Crystal & Symmetry & Case & Method & Remark & Result \\
\hline
LiInSi2O6 & C2/c & (001) surface, 5.1 Å film & PBEsol & - & electron affinity 4.73 eV \\
Ta4WC5 & I4/mmm & - & MS0 & - & density of states within about 0.2 eV of the Fermi level 0.352 states/eV per atom \\
Ga3P2As & P6_3mc & Hg_Ga (next to 1 As and 3 P), 1 in 24 & LDA & - & theoretical widest gap near the Fermi level 0.707 eV; theoretical gap between filled and empty levels 0.000 eV \\
Pt2Se3Te & Pm & - & rVV10 & - & density of states within about 0.4 eV of the Fermi level 0.349 states/eV per atom \\
Ru2Co3Ni9Zn2 & Fmm2 & - & MACE-MPA-0 (machine-learned potential) & - & shear modulus (Hill average) 94.14 GPa; Young's modulus (Hill average) 242.8 GPa; highest zone-centre vibration of the computed cell 245.7 cm⁻¹; energy of mixing from RuNi6Zn and RuCo6Zn in the P4/mmm structure 0.402 meV/atom; Poisson's ratio (Hill average) 0.290; longitudinal speed of sound in a polycrystal 5.869 km/s \\
MgLa2Zn & Fm-3m & (110) facet, 13.4 Å film & r2SCAN+D3(BJ)-ATM & - & surface energy 0.92 J/m2 \\
MnB4 & Pnnm & (010) facet, 10.7 Å film & r²SCAN & doubtful & work function 5.84 eV \\
monoclinic ZnMoO4 & - & (110) facet, 7.2 Å film & HSE06 & - & electron affinity 4.95 eV \\
AgH4WNS4 & I-4 & P_N, 1 in 4 & rev-vdW-DF2 & - & substitution energy 2.02 eV \\
Ge2PtSe2Te2 & - & Ga_Ge in a sheet, 1 in 10 & PBEsol & - & theoretical widest gap near the Fermi level 0.745 eV; theoretical gap between filled and empty levels 0.000 eV \\
wurtzite InP & P6_3mc & Ni_In, 1 in 18 & r²SCAN & - & lattice constant a 4.136 Å; lattice constant c 6.786 Å; mean distance from the doped site to its 4 nearest neighbours 2.281 Å; change in volume per atom -2.241 % \\
Be4B & P4/nmm & (100) facet, 8.3 Å film & BEEF-vdW & - & work function 5.08 eV \\
MgZrRh & Pnma & (010) surface, 9.4 Å film & HSE06 & - & work function 3.86 eV \\
Ru2Al3 & I4/mmm & Sb_Ru, 1 in 10 & WC & doubtful: it includes the strain energy of another functional's geometry & substitution energy 3.11 eV \\
BeSnPAs & Cc & neutral P vacancy, 32-atom cell & r²SCAN & - & largest shift of a host atom 0.505 Å \\
SrMg2Rh & Cmcm & (001) surface, 4.0 Å film & r2SCAN+SOC & - & theoretical band gap 0.00 eV \\
Pd3Au4AgSn8 & P-3m1 & Ga_Sn (site 4 of 4), 1 in 24 & r²SCAN & - & lattice constant a 4.212 Å; lattice constant c 22.48 Å; mean distance from the doped site to its 6 nearest neighbours 2.692 Å; change in volume per atom -0.613 % \\
AgNiSO4F & P-1 & neutral Ni_S, 32-atom cell & r²SCAN & doubtful & net spin moment of the cell 4 μB \\
Na5AgAs2S8 & Pm & - & r²SCAN & - & onset of strong absorption (10 per μm) 2.873 eV; reflectance at 589 nm 16.56 %; refractive index at 589 nm 2.372; refractive index at 193 nm 2.194; extinction coefficient at 193 nm 0.835 \\
CrMn2Ga & Fm-3m & neutral Mn_Cr, 32-atom cell, from the pure elements & r²SCAN & doubtful: the cell isn't fully relaxed & formation energy -4.60 eV \\
monoclinic Rb2MoO4 & - & Cl_O (site 1 of 3), 1 in 16 & r²SCAN & - & lattice constant a 12.90 Å; lattice constant b 6.412 Å; lattice constant c 7.976 Å; mean distance from the doped site to its nearest neighbour 2.375 Å; change in volume per atom 4.403 % \\
TaPt6Ga & P4/mmm & neutral Pt vacancy (next to 4 Ga and 8 Pt), 32-atom cell & LDA & - & density of states within about 0.4 eV of the Fermi level 0.350 states/eV per atom \\
TiCu2Al3 & Pm & neutral Ti_Al (site 1 of 3), 24-atom cell, from the pure elements & PBEsol & - & formation energy 0.29 eV \\
Ta4Se3S3 & Pm & - & PBEsol & - & formation energy -0.95 eV/atom \\